DFT results

- Sr-Mo co-doped m-ZrO₂ (P21/c), 6.25 cat% Sr and 6.25 cat% Mo, relaxed lattice parameters and positions (zero stress), one Zr₂₈Sr₂Mo₂O₆₄ SQS, no configurational averaging: r²SCAN+rVV10 effective coordination number of strontium 6.7, mean bond length at Sr sites 2.378 Å, effective coordination number of zirconium 6.6, mean bond length at Zr sites 2.141 Å, effective coordination number of molybdenum 5.8, mean bond length at Mo sites 1.952 Å
- oxygen-vacancy–nitrogen complex near the interface of an amorphous HfO₂ film on amorphous InGaZn₄O₇, 2.7 Å into the a-InGaZn₄O₇ from interface 1: hybrid DFT (HSE06) (remark: one site in one model; the glass itself may hold the carrier; includes a wider rearrangement of the stack; this method missed its lab check) +2/0 CTL referenced to the VBM of amorphous InGaZn₄O₇ 1.83 eV